DD-r2SCAN predicts that the Hf_Si defect in beta-trisilicon tetranitride [P63/m] (spin state with total moment 0 μB for defect charge 0 and 1 μB for defect charge -1) (remark: such values missed their lab check) has an emission bandwidth at 0 K for electron capture by a center of charge 0 of 0.49 eV and an emission bandwidth at 0 K for hole capture by a center of charge -1 of 0.60 eV. DFT-HSE06 gives the F_i defect in zinc blende GeSi [F-43m] (an ordered alloy, charge 0, spin 1/2, about Cs symmetry, nucleus: Ge with 4 Si at 2.38 to 2.41 Å, 3.26 Å from the atom with the most spin) (remark: this charge is never the stable one; the isotropic part lacks core polarization) a ⁷³Ge Fermi contact hyperfine interaction of -17.0 MHz and a ⁷³Ge axial hyperfine parameter b (defined by A∥ = a + 2b) of 0.32 MHz. LAK on r2SCAN geometries gives an O atom (bonded to 4 Zn; 3.12 Å from the defect) at an O vacancy (charge +2; the missing O was bonded to 2 Ga and 1 Zn; nearest metals Ga at 2.1 Å, Zn at 2.4 Å, Zn at 3.1 Å, Ga at 3.2 Å and Zn at 3.5 Å) in a-InGaZnO (In:Ga:Zn = 1:1:2) (remark: such values missed their lab check; a learned potential made the glass) a ¹⁷O quadrupolar coupling constant C_Q of -2.54 MHz. RPBE ΔSCF on r2SCAN+rVV10 geometries gives a W atom (in ClW; bonded to Cl, and to 4 Mo of the surface) of reacted WCl5 (split into ClW (on Mo) and 4 × Cl (on Mo)) on bare Mo(110) (coverage 0.89 per nm²) (remark: not checked against measurements; other products may be lower; less sure for a transition metal in a compound) a W 4f7/2 BE shift from W with 6 bonded F neighbors in WF6 vapor (WF of the adsorbate-free surface added) of -9.78 eV. ωB97X-D3(BJ) predicts that gaseous GeH2(OH2) (name: aquadihydridogermanium) has a zero-point energy of 1.039 eV, an ω_min (harmonic) of 115 cm⁻¹ and a maximum harmonic vibrational wavenumber of 3922 cm⁻¹. HSE06 ΔSCF on r2SCAN+rVV10 geometries predicts that a C atom (bonded to 3 H and C) of intact adsorbed acetic acid on clean (110)-oriented GaAs surface (coverage = 0.74/nm2) (remark: its lab check passed, but had no case like this) has a C 1s core-electron binding energy (CEBE) from the adsorbate-free substrate's vacuum level on a scale anchored to one measured line of 290.91 eV. DFT-HSE06 predicts that the Ta_Ge defect in rutile germanium(IV) oxide (remark: this method missed its lab check on levels) has a zero-phonon line for hole capture in charge state 0 of 3.65 eV, a lattice reorganization energy λ (h⁺ capture, initial q = 0) of 0.82 eV, a ⟨ħω⟩ (h⁺ capture, initial q = 0) of 90 meV, a lower limit of the Huang-Rhys parameter for hole capture at q = 0 of 9.1, a classical activation energy for non-radiative capture of a hole by the defect with charge 0 of 2.45 eV and a PL band maximum ħω_max for radiative capture of a VBM hole in charge state 0 of 2.83 eV. ωB97X-D3(BJ) gives the gas-phase reaction of Co(CO)3 with SiH2Cl2 giving the oxidative-addition product Co(SiH2Cl)Cl(CO)3 an entropy change from separated reactants to the transition state on the doublet potential energy surface at 298 K and 1 bar of -168.9 J/(mol K) and a ΔZPE‡ (doublet, relative to separated reactants) of 2.7 kJ mol⁻¹. r2SCAN+rVV10 predicts that a β-Ga2O3 film (C2/m phase, (010) orientation, free-standing, 10 cation layers) (planes indexed in a 12.2 × 3.0 × 5.8 Å lattice, strained by -2% along both in-plane axes, bare surfaces) (remark: not checked against measurements) has an average cation Bader charge in cation layer 1 from the surface (averaged over both surfaces) of 1.88 e, an average cation Bader charge in cation layer 2 from the surface (averaged over both surfaces) of 1.91 e, an average cation Bader charge in cation layer 3 from the surface (averaged over both surfaces) of 1.96 e, an average cation Bader charge in cation layer 4 from the surface (averaged over both surfaces) of 1.96 e and an average cation Bader charge in cation layer 5 from the surface (averaged over both surfaces) of 1.96 e. DFT-PBEsol predicts that the band of the bend of SiH bonded to three Si (4 modes per cell) at the reacting site before the step Si2H5* → SiH* + SiH4(g) (at two bonded surface atoms (Si-Si2H5 and Si-H)) on Si(110) covered with hydrogen except at the reacting site (A_cell = 1.3 nm²) (remark: not checked against measurements) has an IR intensity per cell from the dynamic dipole normal to the surface of 1.5 km/mol. r2SCAN-D4//ωB97X-D3(BJ) predicts that the gas-phase dissociative electron attachment e⁻ + In(SiMe3)Cl2 → InCl2⁻ + SiMe3 (remark: not checked against measurements) has a 0 K thermochemical limit for the reaction of -0.56 eV. r2SCAN+rVV10 gives a free-standing (011) slab of antipolar orthorhombic (Pbca) HfO2 with 7 cation layers (pristine surface, indexed using lattice parameters 10.0, 5.2 and 5.0 Å) (remark: not checked against measurements) an average surface M–O_2c bond length of 2.00 angstrom, an average Bader charge of surface O_2c of -1.26 e, an average surface M–O_3c bond length of 2.13 angstrom and an average Bader charge of surface O_3c of -1.32 e. r2SCAN ΔSCF on r2SCAN+rVV10 geometries gives an F atom (in CF; bonded to C) of reacted CF2 (split into CF (on Al and Ni) and F (on Al)) on clean (110)-oriented NiAl surface (coverage = 1.08/nm2) (remark: its lab check passed, but had no case like this; other products may be lower) a F 1s binding energy (referenced to the Fermi level, calibrated to one measured line) of 684.82 eV. LAK on r2SCAN geometries predicts that a Zn atom (bonded to 5 O; 3.73 Å from the defect) at an O vacancy holding one H (charge -1; as H on metal; the missing O was bonded to 2 Ga and 1 Zn; nearest metals Ga at 1.3 Å, Ga at 2.0 Å, Zn at 2.1 Å, Ga at 3.1 Å and Ga at 3.3 Å) in amorphous ternary oxide containing gallium and zinc in a mole ratio of 2 to 1 (remark: such values missed their lab check; a learned potential made the glass; metals trap two of the electrons, and in HSE06 such forms are almost never as stable as charge +1) has a ⁶⁷Zn C_Q of 26.2 MHz. ωB97M-V without VV10//ωB97X-D3(BJ) gives gaseous Se(OMe)2 (name: dimethoxoselenium) (remark: not checked against measurements) a mean static electronic polarizability volume α′ of 9.49 Å^3. HSE06 on r2SCAN geometries predicts that an O atom (bonded to 2 Ga and 2 Zn; 3.05 Å from the defect) at an O vacancy holding one H (charge -1; as H on metal; the missing O was bonded to 1 Ga and 3 Zn; nearest metals Zn at 1.4 Å, Zn at 1.9 Å, Zn at 2.0 Å, Ga at 2.3 Å and Zn at 3.3 Å) in amorphous Ga-Zn oxide (Ga:Zn = 1:5) (remark: such values missed their lab check; a learned potential made the glass; it may ionize in a larger cell; metals trap two of the electrons, and in HSE06 such forms are almost never as stable as charge +1) has a ¹⁷O quadrupolar coupling constant C_Q of 2.93 MHz. r2SCAN+rVV10 gives HF adsorbed on α-quartz SiO2(10-10) with 7.6 vicinal silanols per nm² (coverage 0.76 × 10¹⁴ cm⁻², molecular state) (remark: this method missed its lab check) an adsorption energy (negative if bound) of -0.66 eV. ωB97M-V//ωB97X-D3(BJ) gives gaseous B(NMe2)2⁻ (anion of: bis(dimethylamido)boron) (remark: the ion is at best metastable) a ground-state multiplicity of 1. r2SCAN+rVV10 gives the reaction Si-O + HBr → Si-Br + H-O of one molecule with one Si-O bond in organosilicate glass (SiCOH) with CH2 as a quarter of its bridges (modelled as Si32C16O48H32) (at one 1.62 Å bond picked as typical, with the attacked Si bonded to 4 O, and the leaving O to 2 Si at an angle of 136° to the bond) (remark: the glass is a bond-switching model; the attacked bond doesn't fully break) a ZPE correction to the barrier measured from the separated reactants (free gas and empty glass) of 0.14 eV and a zero-point energy correction to the reaction energy (relative to the free gas and the empty glass) of 0.14 eV. DFT-HSE06 gives the Sn_Y defect in orthorhombic yttrium(III) fluoride [Pnma] a closest tin–fluorine distance, charge state +1 of 2.03 angstrom, a distance of the Sn atom from the lattice site, charge +1 of 0.04 angstrom, a closest tin–fluorine distance, charge state -1 of 2.41 angstrom, a distance of the Sn atom from the lattice site, charge -1 of 0.09 angstrom, a closest tin–fluorine distance, charge state -2 of 2.39 angstrom and a distance of the Sn atom from the lattice site, charge -2 of 0.38 angstrom. DFT-r2SCAN predicts that Bi-doped Si3Ge (P-4m2, 6.25% of Ge sites substituted, 7.5×10²⁰ cm⁻³) (periodically doped ordered alloy, neutral impurities, r2SCAN cell parameters from before doping, excluding SOC) (remark: not checked against measurements) has an energy of the lowest split conduction-band-edge level in the doped crystal relative to the undoped edge of -0.198 eV, a CB-edge spectral weight in the lowest split level of 88 %, a change in energy on doping of the second-lowest level arising from the conduction band edge splitting of 0.258 eV and a spectral weight of the first excited sublevel of the split conduction band minimum (CBM) of 9 %. DD-PBE0 on HSE06 geometries gives the (Si_In–O_i) defect complex in bixbyite diindium trioxide [Ia-3] (charge +2, spin 1/2, on the In site with 6 O at a mean 2.19 Å, about C1 symmetry, nucleus: In with 6 O at 2.11 to 2.21 Å, 2.6 Å from the atom with the most spin) an indium-115 quadrupole coupling constant eQV_zz/h of -116 MHz and a spin density integrated over the atom's Voronoi cell of -0.002 electrons. harmonic transition-state theory on RPBE//rev-vdW-DF2 gives the surface reaction NiCl2(ads) + SiCl3(ads) → NiCl(ads) + SiCl4(ads) on Ni/Si-terminated NiSi(111) (remark: a lower minimum lies just before the saddle; further bonds break past the saddle) a log10 of the forward rate constant in site⁻¹ s⁻¹ at 200 °C and unit coverages of 5.9, a log10 of the forward rate constant in site⁻¹ s⁻¹ at 300 °C and unit coverages of 7.1 and a log10 of the forward rate constant in site⁻¹ s⁻¹ at 400 °C and unit coverages of 7.9. r2SCAN ΔSCF predicts that an O atom (neighbours In at 2.08 Å (which has 5 O), In at 2.20 Å (5 O), In at 2.26 Å (6 O), Zn at 2.43 Å (5 O); 2.67 Å from the defect) at interstitial H (charge -1; as H on metal; nearest metals In at 1.8 Å, Zn at 1.9 Å, Ga at 2.7 Å, In at 2.9 Å and In at 3.3 Å) in amorphous In-Ga-Zn oxide (In:Ga:Zn = 3:1:1) (remark: not checked against measurements; a learned potential made the glass; usually not the lowest form at this charge; without the cell's charged background, about 0.2 eV higher per unit of positive charge) has an O 1s core-level binding energy shift relative to the O average in the defect-free film of -0.70 eV.